{"compound": "[Sc(C2O4)(OH)(H2O)4] species in an aqueous medium", "system": "pentagonal bipyramidal, singlet, ligand bound by 2 carboxyl O; ligand, in any protonation state: oxalate", "method": "B3LYP-D4/C-PCM with 12 explicit outer waters", "average Sc–O(carboxyl) bond length [Å]": 2.175, "average Sc–OH bond length [Å]": 2.000, "⟨r(Sc–OH2)⟩ [Å]": 2.257, "number of H-bonds donated by the solute to the outer waters": 6, "number of hydrogen bonds accepted from outer-sphere water molecules": 6}